Computed values

According to r²SCAN, Ga3O4 (Pnnm, orthorhombic) has a density of 5.68 g/cm³, an energy above competing phases of 14 meV/atom and a cohesive energy of 4.82 eV/atom. According to r²SCAN, AgRuTaO5 (P21/c, monoclinic) has a density of 8.33 g/cm³, an energy above competing phases of 54 meV/atom, a cohesive energy of 5.70 eV/atom and a states at Fermi level of 0.12 per eV per atom. According to r²SCAN, PdTaBO6 (Pna21) has a density of 7.19 g/cm³, an energy above competing phases of 241 meV/atom and a cohesive energy of 5.78 eV/atom. According to r2SCAN+rVV10, Zn2SnSb2Te (R3m) has a density of 5.70 g/cm³ and a states at Fermi level of 0.067 per eV per atom. At the r2SCAN+rVV10 level, AuSbF2 (C2, monoclinic) shows a density of 8.56 g/cm³, an energy above competing phases of 37 meV/atom, a cohesive energy of 3.74 eV/atom and a states at Fermi level of 0.11 per eV per atom. According to r²SCAN, Na3FeSc2Ir2O9 (R3m, rhombohedral) has a density of 6.43 g/cm³, an energy above competing phases of 67 meV/atom and a cohesive energy of 5.35 eV/atom. At the r²SCAN level, Na4WSe4S (P-1) shows a density of 3.80 g/cm³, an energy above competing phases of 32 meV/atom and a cohesive energy of 3.51 eV/atom. According to r2SCAN+rVV10, Na2SnTe2S (Cmc21) has a density of 3.72 g/cm³, an energy above competing phases of 58 meV/atom and a cohesive energy of 3.04 eV/atom. According to r²SCAN, Os3O5(OH) (Pmn21, orthorhombic) has a density of 11.20 g/cm³, an energy above competing phases of 133 meV/atom, a cohesive energy of 5.26 eV/atom and a states at Fermi level of 0.29 per eV per atom. At the r2SCAN+rVV10 level, Nb3P4 (P21/c, monoclinic) shows a density of 5.99 g/cm³, an energy above competing phases of 114 meV/atom, a cohesive energy of 5.80 eV/atom and a states at Fermi level of 0.25 per eV per atom. According to r2SCAN+rVV10, ZrTa2O7 (Pnma) has a density of 8.12 g/cm³, an energy above competing phases of 51 meV/atom and a cohesive energy of 7.54 eV/atom. According to r²SCAN, NbGa3B2 (Amm2, orthorhombic) has a density of 6.13 g/cm³, an energy above competing phases of 50 meV/atom, a cohesive energy of 4.88 eV/atom and a states at Fermi level of 0.29 per eV per atom. According to r²SCAN, wurtzite-derived beryllium silicon nitride has a density of 3.24 g/cm³, an energy above competing phases of -143 meV/atom and a cohesive energy of 5.91 eV/atom. As measured, BeSiN2 (Pna21) has a density of 3.24 g/cm³ (298 K, X-ray). According to r2SCAN+rVV10, ordered MgTe0.8S0.2 (R3m, rhombohedral) has a density of 3.56 g/cm³, an energy above competing phases of 56 meV/atom and a cohesive energy of 3.31 eV/atom. At the r2SCAN+U level, titanium borate (C2/c, monoclinic) shows a density of 3.73 g/cm³ and an energy above competing phases of -44 meV/atom. At the r²SCAN level, Ti4BeN2 (Cmcm) shows a density of 4.68 g/cm³, an energy above competing phases of -6 meV/atom, a cohesive energy of 5.87 eV/atom and a states at Fermi level of 0.37 per eV per atom.